{"formula": "Sc₂HfN(101̄4) surface", "sg": "R3̄m", "xc": "r²SCAN", "surface energy per unit area [J/m^2]": 1.45}
{"formula": "Nb₄Co₃NiSn₄(211) surface", "sg": "P4̄3m", "case": "spin-unpolarized", "xc": "r²SCAN", "surface energy per unit area [J/m^2]": 2.20}
{"formula": "Pd3Cu2Au4Sn", "sg": "R-3m", "case": "(11-20) surface", "xc": "r2SCAN+rVV10", "surface energy per unit area [J/m^2]": 1.46}
{"formula": "Ta₃C₂(101̄2) surface", "sg": "P3̄m1", "xc": "r²SCAN", "surface energy per unit area [J/m^2]": 2.22}